Crystal, Space group, Functional, Debye temperature derived from elastic moduli [K]
RbCsGeCl4, "I4mm, No. 107", DFT (LDA), 191.4
YBaSe2F, "P4/mmm, No. 123", DFT-PBEsol, 283.9
IrCsSe2, "P-3m1, No. 164", hybrid DFT (HSE06), 241.9
CdPdY2, "P4/mmm, No. 123", DFT-PBEsol, 239.1
Sc3P2Se, "Immm, No. 71", DFT-PBEsol, 506.8
HgZn2SbI3, "Pm, No. 6", DFT-PBEsol, 111.5
ordered AlP0.5As0.375Sb0.125, "P3m1, No. 156", DFT-PBEsol, 411.6
ZnCa2As2, "Cmc21, No. 36", SevenNet-0 (machine-learned potential), 247.5
WCaS4, "I41/a, No. 88", DFT-PBEsol, 208.7
Cd4TaNbN6, C2, DFT-PBEsol, 285.9
K2TeO3, "P321, No. 150", DFT-PBEsol, 222.5
Sc2Se3, C2/m, PET-OMat-S (machine-learned potential), 300.9